Simulation summary

Calculations on a Cl-on-S substitution (Cl_S) in monoclinic SSe₂Zn₃ (Cc) (1-in-6 replacement) with r2SCAN yield a theoretical widest gap near the Fermi level of 1.968 eV and a theoretical gap between filled and empty levels of 0.000 eV.

Calculations on a hexagonal AsCaCu(101̄0) slab (P6̄2m) (film thickness 5.8 Å) with PBEsol yield a work function of 2.8 eV.

With r2SCAN+D3(BJ)-ATM, we obtain for Ti5GaSi2 (I4/mcm) a density of states within about 0.4 eV of the Fermi level of 1.041 states/eV per atom.

With MACE-MPA-0 (machine-learned potential), we obtain for a 2D sheet of monoclinic ordered MoSe₁.₅Te₀.₅ (Pm) (layer count 1) (remark: doubtful: it includes the strain energy of another functional's geometry) an energy of formation of -0.5 eV/atom.

Calculations on a monoclinic N₃Sc₂Y(100) slab (P2₁/m) (film thickness 16.9 Å) with PBEsol yield a surface energy of 3.0 J/m2.

With PBEsol, we obtain for the (100) surface of Zn7Al (I4/mmm) (9.7 Å film) a surface energy of 1.1 J/m2.

Calculations on a neutral Ga-on-In antisite (site 2 of 5) in In5GaP2As4 (P3m1) (36-atom cell) with AM05 yield a theoretical gap between filled and empty levels of 0.000 eV.

Calculations on a 2D sheet of rhombohedral AsCdISr (R3̄m) (layer count 1) with r2SCAN+D4 yield an electron affinity of 4.7 eV.

With rVV10, we obtain for an As-on-Se substitution (As_Se) (site 2 of 2) in trigonal S₄Se₂Ti₃ (P3m1) (1-in-8 replacement) a density of states within about 0.4 eV of the Fermi level of 0.325 states/eV per atom.

With HSE06+D3(BJ), we obtain for a sheet of VSn2S4Se2 (C2/m) (1 layer) a net moment of 0.1 μB/atom.

With MACE-MPA-0 (machine-learned potential), we obtain for LaBiFe2O6 (R32) a highest zone-centre vibration of the computed cell of 478.7 cm⁻¹.

With PBEsol, we obtain for a tetragonal LiO₆RuSr₂(100) slab (I4/m) (film thickness 8.2 Å) (remark: doubtful: the cells may differ in a second way, such as a distortion that only some of them made, so their differences needn't come from the stated change) a work function of 5.5 eV.

With WC, we obtain for the (101) surface of Ba2La4Sb3O2 (I4/mmm) (4.8 Å film) a density of states within about 0.2 eV of the Fermi level of 1.085 states/eV per atom.

Calculations on a Cd-on-Al substitution (Cd_Al) (site 2 of 5) in monoclinic Al₅As₇Ga₃P (Pm) (10% Cd doping) with r2SCAN yield a lattice constant a of 9.807 Å, a lattice constant b of 4.017 Å, a lattice constant c of 9.812 Å, a mean distance from the doped site to its 4 nearest neighbours of 2.570 Å and a change in volume per atom of 1.276 %.

With r2SCAN, we obtain for orthorhombic Co₃PdSi₄Zr₂ (C222) a transverse speed of sound in a polycrystal of 3.905 km/s and an elastic Debye temperature of 538.2 K.

Calculations on a 2D sheet of monoclinic S₃SeSnTi (Pm) (layer count 1) with rVV10 (remark: doubtful) yield an electron affinity of 5.7 eV.

With PBEsol, we obtain for a NiAs-type aluminum phosphide(101̄0) slab (film thickness 9.3 Å) a surface energy of 1.2 J/m2.

Calculations on the (10-10) surface of KCrS2 (P-3m1) (12.4 Å film) with SCAN+rVV10 yield a net moment of 0.8 μB/atom.

With LDA, we obtain for an Al-on-Pt substitution (Al_Pt) in monoclinic PtS₃SeSn (C2/m) (1-in-8 replacement) a theoretical widest gap near the Fermi level of 0.599 eV and a theoretical gap between filled and empty levels of 0.000 eV.

With r2SCAN, we obtain for a K-on-Cs substitution (K_Cs) in tetragonal CsF₂ (I4/mmm) (12.5% K doping) a density of states within about 0.4 eV of the Fermi level of 0.564 states/eV per atom.

Calculations on triclinic Se₈Sn₂TiV (P1) with rVV10 yield a density of states within about 0.4 eV of the Fermi level of 0.535 states/eV per atom, a spin polarisation near the Fermi level of 22.23 % and a largest spin moment on one atom of 0.826 μB.

With LDA, we obtain for Ni substituting for S (site 2 of 3) in TiS3 (P21/m) (16.7% Ni) a theoretical gap between filled and empty levels of 0.000 eV.

Calculations on an Y-on-La substitution (Y_La) (next to 3 S and 3 Se) in rhombohedral AsLa₈S₃Se₄ (R3̄m) (1-in-16 replacement) with r2SCAN yield a density of states within about 0.4 eV of the Fermi level of 0.494 states/eV per atom.

With r2SCAN+rVV10, we obtain for Mn substituting for Li in LiNbO2 (P63/mmc) (1 in 8) a theoretical widest gap near the Fermi level of 1.679 eV and a theoretical gap between filled and empty levels of 0.000 eV.